First-principles data

r2SCAN+rVV10 gives Ruddlesden-Popper Ca3Sn2O7 (stress-free) (remark: not checked against measurements) an energy relative to 2 perovskite CaSnO3 + 1 rock-salt CaO of 164.1 meV per formula unit.